With r2SCAN + Boltzmann transport with electron-phonon scattering, we obtain for fcc Ca (remark: this method missed its lab check on Hall coefficients for a constant mean free path) a weak-field ordinary Hall coefficient at 295 K of -3.75 ×10⁻¹⁰ m³/C and a 295 K carrier Hall mobility (phonon scattering only) of 62 cm²/(V s).

With HSE06 + Boltzmann transport with a constant relaxation time, we obtain for As1 Ba1 Pd1 in P6̄m2, no. 187 (at the r2SCAN equilibrium geometry) (remark: the same calculation in r2SCAN missed its lab check on Hall coefficients for a constant mean free path; without dispersion, so weakly bound layers or chains may lie too far apart; so anisotropic that a polycrystal's value can lie far from the mean) an ordinary R_H at 295 K (H ∥ a, low-field limit, negative if electron-like) of 3.68 ×10⁻¹⁰ m³/C, a 295 K low-field ordinary Hall coefficient (B along c, electrons negative, holes positive) of 4.94 ×10⁻¹⁰ m³/C and an orientationally averaged weak-field ordinary Hall coefficient at 295 K of 4.10 ×10⁻¹⁰ m³/C.